Q: What does r2SCAN give for a neutral H interstitial in ZrAl3 (C2/m) (32-atom cell, Al-rich)?
A: The defect formation enthalpy ΔH_f is 0.4 eV.